DFT results

1. LaIr2Al2 (P4/nmm), (100) surface, 10.7 Å film: optB88-vdW (remark: doubtful) electronic DOS in a window of about ±0.2 eV centered on the Fermi energy 0.609 states/eV per atom
2. SrCaAu2Zn2 (P-3m1): DFT (r2SCAN) electronic DOS in a window of about ±0.2 eV centered on the Fermi energy 0.541 states/eV per atom
3. trigonal FeCo3Ni8 (P-31m, trigonal), (10-10) slab, 7.4 Å film: GAM electronic DOS in a window of about ±0.2 eV centered on the Fermi energy 1.389 states/eV per atom, spin polarization around the Fermi energy -79.40 %, highest spin moment of any atom 2.971 Bohr magnetons
4. tetragonal Ta2VW3 (P4/mmm, tetragonal), (1 1 0) slab, 8.9 Å film: r²SCAN+SOC electronic DOS in a window of about ±0.2 eV centered on the Fermi energy 0.863 states/eV per atom